DFT results

1. Ta₂BaS₆ in C2/m: r2SCAN non-SOC r2SCAN band gap 1.45 eV